Simulation summary

cubic CsHgCl3, uniaxially strained by -1.5% along [110] by GGA-PBE => lowest optical phonon frequency at Γ (imaginary shown as negative) 34.17 cm^-1
Pb2HfTiO6 (space group P4mm, No. 99) by MACE-MPA-0 (machine-learned potential) => lowest optical phonon frequency at Γ (imaginary shown as negative) -92.99 cm^-1
double perovskite ScPb2SbO6 by GGA-PBEsol => lowest optical phonon frequency at Γ (imaginary shown as negative) -144.2 cm^-1
Li12WMoN8 (space group P-4m2, No. 115) by PET-OMat-S (machine-learned potential) => lowest optical phonon frequency at Γ (imaginary shown as negative) 155.5 cm^-1